First-principles data

Task: estimate the DD-r2SCAN result for Re on Hf's site in monoclinic HfO2 in P21/c (net spin 1 μB at charge +2 and 2 μB at charge +1) (remark: such values missed their lab check).
Answer: PL FWHM (0 K, electron capture, initial charge +2) 0.55 eV

Q: What does DD-r2SCAN give for a copper atom occupying a silicon lattice site in 4H-SiC in P6_3mc, No. 186 (Si_h site, net magnetic moment 2 μB when the charge is -1 and 1 μB when it is -2) (remark: such values missed their lab check)?
A: The PL FWHM (0 K, electron capture, initial charge -1) is 0.34 eV and the FWHM at 0 K of the luminescence from hole capture by a centre of charge -2 is 0.34 eV.

Task: estimate the DFT (r2SCAN) result for a nitrogen–silicon divacancy in beta-Si3N4 (3-fold Si-coordinated N site, mean distance 1.73 Å, total magnetic moment 1 μB for q = -2 and 0 μB for q = -3) (remark: one charge is never the lowest (negative U); such values missed their lab check).
Answer: PL FWHM (0 K, electron capture, initial charge -2) 0.56 eV and FWHM at 0 K of the luminescence from hole capture by a centre of charge -3 0.45 eV